monoclinic Al7Ag3 (C2/m)
functional: PET-OMAD-S (machine-learned potential)
lowest zone-center optical phonon frequency (negative if imaginary): 38.58 1/cm

tetragonal Ni2Zr2GeSb (I-42d)
functional: SevenNet-l3i5 (machine-learned potential)
lowest zone-center optical phonon frequency (negative if imaginary): 75.01 1/cm

orthorhombic BiInO4 (Cmmm)
functional: MACE-MPA-0 (machine-learned potential)
lowest zone-center optical phonon frequency (negative if imaginary): 89.21 1/cm

rhombohedral AlCu2Co (R3m)
functional: PBEsol
lowest zone-center optical phonon frequency (negative if imaginary): 96.54 1/cm

orthorhombic NiRu2Mo (Imm2)
functional: PBEsol
lowest zone-center optical phonon frequency (negative if imaginary): 138.5 1/cm

Pd3AgTe (P21/m)
functional: PET-OMat-S (machine-learned potential)
lowest zone-center optical phonon frequency (negative if imaginary): 17.59 1/cm

Pt4CuGa (C2/m)
functional: PET-MAD-S 1.6 (machine-learned potential)
lowest zone-center optical phonon frequency (negative if imaginary): 60.20 1/cm

BaSbAs (P3m1)
functional: PBEsol
lowest zone-center optical phonon frequency (negative if imaginary): 78.58 1/cm

hexagonal Al2Zr6P (P-62m)
functional: PBEsol
lowest zone-center optical phonon frequency (negative if imaginary): 109.9 1/cm

tetragonal AlCu8 (I4/mmm)
functional: PBEsol
lowest zone-center optical phonon frequency (negative if imaginary): 143.6 1/cm

hexagonal SnPtMg2 (P63/mmc)
functional: PET-OMat-S (machine-learned potential)
lowest zone-center optical phonon frequency (negative if imaginary): 52.28 1/cm

orthorhombic GaCo5Mn6 (Cmmm)
functional: PBEsol
lowest zone-center optical phonon frequency (negative if imaginary): 112.3 1/cm

monoclinic ordered Rb0.2K0.8F (C2/m)
functional: PBEsol
lowest zone-center optical phonon frequency (negative if imaginary): 69.92 1/cm

rhombohedral Ga3Rh4Sc (R-3m)
functional: PET-OMat-S (machine-learned potential)
lowest zone-center optical phonon frequency (negative if imaginary): 107.3 1/cm

TaCo4Al3 (I4/mmm)
functional: PBEsol
lowest zone-center optical phonon frequency (negative if imaginary): 174.1 1/cm

trigonal Bi2CaO6 (P-31m)
functional: PBEsol
lowest zone-center optical phonon frequency (negative if imaginary): 71.67 1/cm